Computed values

AlN (aluminum nitride), Zr-for-Al substitution next to a Be-for-Al substitution (Zr(Al)–Be(Al)), charge +1, spin 1/2, about C1 symmetry, nucleus: N with 3 Al at 1.88 to 1.89 Å, with the most spin by HSE -> PAW-sphere p spin population of the atom 0.491 electrons
Si22C22O33H66 supercell representing low-k OSG (SiCOH) with one terminal methyl per Si, reaction Si-O + H2S → Si-SH + H-O of one molecule with one Si-O bond, attack on Si bonded to 3 O and 1 C, cleaving one 1.63 Å bond to O that bridges 2 Si at 132°, site chosen for low TS energy by r2SCAN on r2SCAN+rVV10 geometries (remark: the same calculation in r2SCAN+rVV10 missed its lab check on reaction energies; the glass is a bond-switching model) -> net reaction energy E_rxn (reference: molecule in vacuum and empty glass matrix, negative values favorable) 0.92 eV